AlSb in F-43m, extrinsic-type stacking fault on the (111) plane
functional: PBEsol on r2SCAN geometries
remark: not checked against measurements
planar fault energy: 19.2 mJ/m²